Computed values

When monoclinic Li<sub>2</sub>MgSnTe<sub>4</sub> (P2/m, monoclinic) is calculated with r2SCAN meta-GGA, the mean Te-site bond distance (CN = 6) is 2.993 Å.

We ran GGA-PBEsol on monoclinic MgSn<sub>2</sub>HgTe<sub>4</sub> (P2/m, monoclinic) and found that its mean Te-site bond distance (CN = 6) is 3.067 Å.